First-principles data

| compound | symmetry | system | functional | ΔHf of the defect at EF = E_VBM + Eg/2 in its most favorable growth limit [eV] |
|---|---|---|---|---|
| Rb3BiO | Cm | interstitial H atom | the study of a defect (r²SCAN+rVV10, against HSE06's band edges) | 1.08 |